crystal, space group, system, theory, remark, reduction of the lattice thermal conductivity at 300 K [%], added thermal resistivity at 300 K [m K/kW]
cubic BAs, -, "O incorporated on the As sublattice, q = -1, spin moment 2 μB, O relaxed off-site, defect density 1e20 cm⁻³, without phonon-carrier scattering", r2SCAN + T-matrix and Boltzmann transport, this method missed its lab check on dopants that give free carriers; leaves out scattering by the defect's spin or reorientation, 92, 8.2
cubic GaAs, -, "F incorporated on the As sublattice, neutral, off-site F, vacancy–interstitial-like, defect concentration 1×10²⁰ cm⁻³", PBEsol (partly with r2SCAN force constants) + T-matrix and Boltzmann transport, the same calculation in r2SCAN missed its lab check, 53, 32
C, #227, "B in an interstitial position, charge state +1, free-carrier scattering neglected, defect concentration 1 × 10²⁰ cm⁻³", PBEsol (partly with r2SCAN force constants) + T-matrix and Boltzmann transport, "the same calculation in r2SCAN missed its lab check on dopants that give free carriers; from a small supercell, whose images affect the defect strongly", 76, 1.4
4H-SiC, P63mc, "F on C's site, 4H polytype, hexagonal (h) C site, charge +3, no free-carrier scattering, 1e20 defects/cm³, averaged over directions", r2SCAN + T-matrix and Boltzmann transport, "this method missed its lab check on dopants that give free carriers; the defect's scattering is probably a little low; rough, as a distortion around the defect is nearly unstable", 58, 3.2